DFT results

Q: What does DD-r²SCAN give for In on Sn's site next to a vacancy of O in rutile SnO2 in P42/mnm (in its lowest form at each charge) (remark: not checked against measurements)?
A: The lowest principal value of the defect elastic dipole, q = +1, Fermi energy at the valence-band maximum (expansion positive) is -2.0 eV, the intermediate principal value of the elastic dipole tensor (positive = expansive) for charge state +1, Fermi level at the VBM is 8.5 eV and the largest principal value of the elastic dipole tensor in charge state +1 with the Fermi level at the VBM (positive for lattice expansion) is 12.1 eV.

Q: What does DD-r²SCAN give for Si on the N site paired with O substituting for N (Si_N–O_N) in β-silicon nitride in P63/m (most stable configuration of each charge state) (remark: the supercell may bias an open shell's anisotropy; not checked against measurements)?
A: The lowest principal value of the defect elastic dipole, q = -1, Fermi energy at the valence-band maximum (expansion positive) is 11.7 eV, the intermediate principal value of the elastic dipole tensor (positive = expansive) for charge state -1, Fermi level at the VBM is 25.2 eV and the largest principal value of the elastic dipole tensor in charge state -1 with the Fermi level at the VBM (positive for lattice expansion) is 48.9 eV.

Task: estimate the r2SCAN meta-GGA result for Mg substituting for Ga paired with F substituting for O (Mg_Ga–F_O) in beta-gallium oxide (most stable configuration of each charge state) (remark: not checked against measurements).
Answer: lowest eigenvalue of the elastic dipole tensor in charge state 0 (positive for lattice expansion) 2.8 eV, intermediate principal elastic dipole component, charge 0 (sign convention: positive = expansive) 3.5 eV and largest eigenvalue of the defect force-dipole tensor at charge 0 (positive when the defect expands the lattice) 5.1 eV

Task: estimate the r2SCAN meta-GGA result for an Ag interstitial (Ag_i) in hafnium oxide (HfO2) in Pca21 (in the lowest-energy configuration along its migration path) (remark: a rival form or path lies close; not checked against measurements).
Answer: lowest principal value of the defect elastic dipole, q = +1, Fermi energy at the valence-band maximum (expansion positive) 20.0 eV, intermediate principal value of the elastic dipole tensor (positive = expansive) for charge state +1, Fermi level at the VBM 22.9 eV and largest principal value of the elastic dipole tensor in charge state +1 with the Fermi level at the VBM (positive for lattice expansion) 30.1 eV

Task: estimate the HSE06 hybrid DFT result for a W interstitial (W_i) in hexagonal lanthanum oxide in P-3m1 (in the lowest-energy configuration along its migration path) (remark: not checked against measurements).
Answer: lowest principal value of the defect elastic dipole, q = +2, Fermi energy at the valence-band maximum (expansion positive) 6.0 eV, intermediate principal value of the elastic dipole tensor (positive = expansive) for charge state +2, Fermi level at the VBM 6.0 eV and largest principal value of the elastic dipole tensor in charge state +2 with the Fermi level at the VBM (positive for lattice expansion) 6.2 eV

Q: What does DD-r²SCAN give for Zn substituting for Si (Zn_Si) in zincblende Si0.5Ge0.5 (atomically ordered alloy, global-minimum geometry for each charge state q) (remark: not checked against measurements)?
A: The lowest principal value of the defect elastic dipole, q = -1, Fermi energy at the valence-band maximum (expansion positive) is -3.5 eV, the intermediate principal value of the elastic dipole tensor (positive = expansive) for charge state -1, Fermi level at the VBM is 4.0 eV and the largest principal value of the elastic dipole tensor in charge state -1 with the Fermi level at the VBM (positive for lattice expansion) is 4.0 eV.

Task: estimate the RPBE result for Cr substituting for Cu (Cr_Cu) in theta-copper dialuminide in I4/mcm (remark: not checked against measurements).
Answer: lowest principal elastic dipole moment (positive sign: defect expands the lattice) 0.6 eV, median of the three elastic dipole tensor eigenvalues (positive when the crystal tends to expand) 2.4 eV and largest eigenvalue of the defect force-dipole tensor (positive when the defect expands the lattice) 2.4 eV

Q: What does DFT (PBEsol) give for Cl on S's site next to a vacancy of S in zinc-blende ZnS in F-43m (in the lowest form on its migration path) (remark: a rival form or path lies close; not checked against measurements)?
A: The lowest principal value of the defect elastic dipole, q = +1, Fermi energy at the valence-band maximum (expansion positive) is -8.3 eV, the intermediate principal value of the elastic dipole tensor (positive = expansive) for charge state +1, Fermi level at the VBM is -4.0 eV and the largest principal value of the elastic dipole tensor in charge state +1 with the Fermi level at the VBM (positive for lattice expansion) is -1.5 eV.

Task: estimate the r2SCAN meta-GGA result for a substitutional Ga dopant paired with a substitutional Ga dopant (Ga_Si–Ga_Si) in diamond cubic silicon in Fd-3m (most stable configuration of each charge state).
Answer: lowest eigenvalue of the elastic dipole tensor in charge state 0 (positive for lattice expansion) -3.2 eV, intermediate principal elastic dipole component, charge 0 (sign convention: positive = expansive) 8.8 eV and largest eigenvalue of the defect force-dipole tensor at charge 0 (positive when the defect expands the lattice) 8.8 eV

Task: estimate the HSE06 hybrid DFT result for F on O's site in α-quartz GeO2 in P3121 (in its lowest form at each charge) (remark: not checked against measurements).
Answer: lowest principal value of the defect elastic dipole, q = -1, Fermi energy at the valence-band maximum (expansion positive) -4.2 eV, intermediate principal value of the elastic dipole tensor (positive = expansive) for charge state -1, Fermi level at the VBM 0.0 eV and largest principal value of the elastic dipole tensor in charge state -1 with the Fermi level at the VBM (positive for lattice expansion) 3.0 eV

Task: estimate the HSE06 hybrid DFT result for an O interstitial paired with P substituting for Si (O_i–P_Si) in 4H-silicon carbide (most stable configuration of each charge state) (remark: not checked against measurements).
Answer: lowest principal value of the defect elastic dipole, q = -1, Fermi energy at the valence-band maximum (expansion positive) 7.1 eV, intermediate principal value of the elastic dipole tensor (positive = expansive) for charge state -1, Fermi level at the VBM 9.6 eV and largest principal value of the elastic dipole tensor in charge state -1 with the Fermi level at the VBM (positive for lattice expansion) 13.8 eV

Task: estimate the r2SCAN meta-GGA result for a Mn interstitial (Mn_i) in bixbyite indium oxide in Ia-3 (in the lowest-energy configuration along its migration path) (remark: the supercell may bias an open shell's anisotropy; not checked against measurements).
Answer: lowest principal value of the defect elastic dipole, q = +2, Fermi energy at the valence-band maximum (expansion positive) 10.1 eV, intermediate principal value of the elastic dipole tensor (positive = expansive) for charge state +2, Fermi level at the VBM 10.1 eV and largest principal value of the elastic dipole tensor in charge state +2 with the Fermi level at the VBM (positive for lattice expansion) 13.4 eV

Task: estimate the RPBE result for a Mo-vacancy complex (V_Al–Mo_Al) in aluminum (Al) in Fm-3m (in the lowest-energy configuration along its migration path) (remark: the same calculation in PBEsol missed its lab check).
Answer: lowest principal elastic dipole moment (positive sign: defect expands the lattice) -5.8 eV, median of the three elastic dipole tensor eigenvalues (positive when the crystal tends to expand) -4.9 eV and largest eigenvalue of the defect force-dipole tensor (positive when the defect expands the lattice) -4.9 eV

Q: What does r2SCAN meta-GGA give for P substituting for O (P_O) in α-quartz silica in P3221 (most stable configuration of each charge state) (remark: not checked against measurements)?
A: The lowest principal value of the defect elastic dipole, q = -1, Fermi energy at the valence-band maximum (expansion positive) is 2.5 eV, the intermediate principal value of the elastic dipole tensor (positive = expansive) for charge state -1, Fermi level at the VBM is 5.5 eV and the largest principal value of the elastic dipole tensor in charge state -1 with the Fermi level at the VBM (positive for lattice expansion) is 12.5 eV.

Task: estimate the RPBE result for Sb substituting for Co (Sb_Co) in B20 cobalt monosilicide in P213 (remark: not checked against measurements).
Answer: lowest principal elastic dipole moment (positive sign: defect expands the lattice) 20.9 eV, median of the three elastic dipole tensor eigenvalues (positive when the crystal tends to expand) 20.9 eV and largest eigenvalue of the defect force-dipole tensor (positive when the defect expands the lattice) 25.1 eV

Q: What does r2SCAN meta-GGA give for an oxygen divacancy (V_O–V_O) in baddeleyite (zirconia) (most stable configuration of each charge state) (remark: the supercell may bias an open shell's anisotropy; not checked against measurements)?
A: The lowest principal value of the defect elastic dipole, q = +1, Fermi energy at the valence-band maximum (expansion positive) is -4.6 eV, the intermediate principal value of the elastic dipole tensor (positive = expansive) for charge state +1, Fermi level at the VBM is -3.5 eV and the largest principal value of the elastic dipole tensor in charge state +1 with the Fermi level at the VBM (positive for lattice expansion) is 0.2 eV.

Task: estimate the HSE06 hybrid DFT result for the N self-interstitial paired with Si substituting for Al (N_i–Si_Al) in 2H-aluminum nitride (most stable configuration of each charge state) (remark: the pair may not be bound; not checked against measurements).
Answer: lowest principal value of the defect elastic dipole, q = +2, Fermi energy at the valence-band maximum (expansion positive) 2.0 eV, intermediate principal value of the elastic dipole tensor (positive = expansive) for charge state +2, Fermi level at the VBM 11.3 eV and largest principal value of the elastic dipole tensor in charge state +2 with the Fermi level at the VBM (positive for lattice expansion) 21.5 eV

Task: estimate the r2SCAN meta-GGA result for Sb substituting for Zn (Sb_Zn) in wurtzite zinc oxide (most stable configuration of each charge state) (remark: not checked against measurements).
Answer: lowest principal value of the defect elastic dipole, q = +3, Fermi energy at the valence-band maximum (expansion positive) 14.6 eV, intermediate principal value of the elastic dipole tensor (positive = expansive) for charge state +3, Fermi level at the VBM 21.9 eV and largest principal value of the elastic dipole tensor in charge state +3 with the Fermi level at the VBM (positive for lattice expansion) 21.9 eV

Q: What does HSEsol give for a vacancy of In next to interstitial H in InGaZnO4 in P2/m (with its cations ordered, in its lowest form at each charge) (remark: not checked against measurements)?
A: The lowest principal value of the defect elastic dipole, q = -2, Fermi energy at the valence-band maximum (expansion positive) is -2.5 eV, the intermediate principal value of the elastic dipole tensor (positive = expansive) for charge state -2, Fermi level at the VBM is 0.6 eV and the largest principal value of the elastic dipole tensor in charge state -2 with the Fermi level at the VBM (positive for lattice expansion) is 2.8 eV.

Q: What does r2SCAN meta-GGA give for interstitial Ru in α-Al2O3 in R-3c (in its lowest form at each charge) (remark: the supercell may bias an open shell's anisotropy; not checked against measurements)?
A: The lowest principal value of the defect elastic dipole, q = +3, Fermi energy at the valence-band maximum (expansion positive) is 15.6 eV, the intermediate principal value of the elastic dipole tensor (positive = expansive) for charge state +3, Fermi level at the VBM is 15.6 eV and the largest principal value of the elastic dipole tensor in charge state +3 with the Fermi level at the VBM (positive for lattice expansion) is 59.5 eV.

Task: estimate the r2SCAN meta-GGA result for a H interstitial paired with Al substituting for Y (H_i–Al_Y) in cubic yttrium oxide in Ia-3 (most stable configuration of each charge state) (remark: the supercell may bias an open shell's anisotropy; not checked against measurements).
Answer: lowest principal value of the defect elastic dipole, q = +2, Fermi energy at the valence-band maximum (expansion positive) -9.6 eV, intermediate principal value of the elastic dipole tensor (positive = expansive) for charge state +2, Fermi level at the VBM -7.8 eV and largest principal value of the elastic dipole tensor in charge state +2 with the Fermi level at the VBM (positive for lattice expansion) 2.0 eV

Q: What does DFT (PBEsol) give for an In interstitial (In_i) in ordered Hf0.5Zr0.5O2 in Pc (ordered alloy, lowest-energy configuration along the migration path) (remark: depends on the cell's size; a rival form or path lies close; not checked against measurements)?
A: The lowest principal value of the defect elastic dipole, q = +3, Fermi energy at the valence-band maximum (expansion positive) is 22.5 eV, the intermediate principal value of the elastic dipole tensor (positive = expansive) for charge state +3, Fermi level at the VBM is 26.7 eV and the largest principal value of the elastic dipole tensor in charge state +3 with the Fermi level at the VBM (positive for lattice expansion) is 41.7 eV.

Q: What does r2SCAN meta-GGA give for a missing O atom (V_O) in hafnon (hafnium silicate) (most stable configuration of each charge state) (remark: not checked against measurements)?
A: The lowest principal value of the defect elastic dipole, q = +2, Fermi energy at the valence-band maximum (expansion positive) is -5.0 eV, the intermediate principal value of the elastic dipole tensor (positive = expansive) for charge state +2, Fermi level at the VBM is 1.5 eV and the largest principal value of the elastic dipole tensor in charge state +2 with the Fermi level at the VBM (positive for lattice expansion) is 11.6 eV.

Task: estimate the HSE06 hybrid DFT result for an O interstitial (O_i) in wurtzite gallium nitride (most stable configuration of each charge state) (remark: the same atoms are lower as another defect; not checked against measurements).
Answer: lowest principal value of the defect elastic dipole, q = +1, Fermi energy at the valence-band maximum (expansion positive) 11.7 eV, intermediate principal value of the elastic dipole tensor (positive = expansive) for charge state +1, Fermi level at the VBM 12.9 eV and largest principal value of the elastic dipole tensor in charge state +1 with the Fermi level at the VBM (positive for lattice expansion) 21.5 eV